an adsorbed Cl monomer on clean NiSi(010) (Miller indices referred to the Pnma cell with shortest edge b) was studied in transition-state theory on r²SCAN+rVV10 (remark: this method missed its lab check on barriers; probably depends on the cell's size; the thin slab distorts; the surface is metastable, as it has a lower form), where its rate per path of hopping in the second easiest direction (25 °C) equals 0.00032 s⁻¹, its rate per path of hopping in the second easiest direction (100 °C) equals 0.48 s⁻¹, its rate per path of hopping in the second easiest direction (250 °C) equals 2000 s⁻¹ and its rate per path of hopping in the second easiest direction (400 °C) equals 200000 s⁻¹. Within transition-state theory on PBEsol with r²SCAN+rVV10's prefactor, a Pt monomer on bare GaN(10-10) (remark: the same calculation in r2SCAN+rVV10 missed its lab check on barriers) is found to have a rate per path of hopping in the second easiest direction (25 °C) of 1e-12 s⁻¹, a rate per path of hopping in the second easiest direction (100 °C) of 8e-08 s⁻¹, a rate per path of hopping in the second easiest direction (250 °C) of 0.031 s⁻¹ and a rate per path of hopping in the second easiest direction (400 °C) of 38 s⁻¹. an isolated N adatom on the clean (001) surface of tetragonal β-Mo2N-type W2N was studied in transition-state theory on rev-vdW-DF2 (remark: the same calculation in r2SCAN+rVV10 missed its lab check on barriers; the adatom is metastable, as it's lower once it enters or rearranges the surface; the surface is metastable, as it has a lower form), where its rate per path of hopping in the second easiest direction (25 °C) equals 8.9e-07 s⁻¹, its rate per path of hopping in the second easiest direction (100 °C) equals 0.0062 s⁻¹, its rate per path of hopping in the second easiest direction (250 °C) equals 150 s⁻¹ and its rate per path of hopping in the second easiest direction (400 °C) equals 39000 s⁻¹. a single Mo adatom on W(211) was studied in transition-state theory on PBEsol (remark: the same calculation in r2SCAN+rVV10 missed its lab check on barriers), where its rate per path of hopping in the second easiest direction (25 °C) equals 1e-36 s⁻¹, its rate per path of hopping in the second easiest direction (100 °C) equals 5.2e-27 s⁻¹, its rate per path of hopping in the second easiest direction (250 °C) equals 6.2e-16 s⁻¹ and its rate per path of hopping in the second easiest direction (400 °C) equals 8.5e-10 s⁻¹. a single Cu adatom on bare α-quartz SiO2(0001), closed by siloxane bridges was studied in transition-state theory on r²SCAN+rVV10 (remark: this method missed its lab check on barriers; the prefactor is assumed, and may be tenfold off), where its rate per path of hopping in the second easiest direction (25 °C) equals 1.5e+11 s⁻¹. Within transition-state theory on RPBE with r²SCAN+rVV10's prefactor, a single Cu adatom on Mo(110), with half a layer of O in threefold hollows (2×1) (remark: the same calculation in r2SCAN+rVV10 missed its lab check on barriers) is found to have a rate per path of hopping in the second easiest direction (25 °C) of 2.3e-10 s⁻¹, a rate per path of hopping in the second easiest direction (100 °C) of 5.4e-06 s⁻¹, a rate per path of hopping in the second easiest direction (250 °C) of 0.52 s⁻¹ and a rate per path of hopping in the second easiest direction (400 °C) of 300 s⁻¹. Within transition-state theory on r²SCAN+rVV10, a single Pt adatom on bare AlN(10-10) (remark: this method missed its lab check on barriers; the program warned about an electronic state) is found to have a rate per path of hopping in the second easiest direction (25 °C) of 1.1e-15 s⁻¹, a rate per path of hopping in the second easiest direction (100 °C) of 3.6e-10 s⁻¹, a rate per path of hopping in the second easiest direction (250 °C) of 0.00069 s⁻¹ and a rate per path of hopping in the second easiest direction (400 °C) of 2.1 s⁻¹. Within transition-state theory on r²SCAN+rVV10 with PBEsol's prefactor, W/Ru(10-10) (single adatom) (remark: this method missed its lab check on barriers; the slab's magnetism may be an artefact) is found to have a rate per path of hopping in the second easiest direction (25 °C) of 1.8e-13 s⁻¹, a rate per path of hopping in the second easiest direction (100 °C) of 1.8e-08 s⁻¹, a rate per path of hopping in the second easiest direction (250 °C) of 0.0089 s⁻¹ and a rate per path of hopping in the second easiest direction (400 °C) of 13 s⁻¹.